Computed values

Q: What does r2SCAN+D4 give for LiNb3Te6 (P-3m1)?
A: The ΔH_f is -0.64 eV/atom.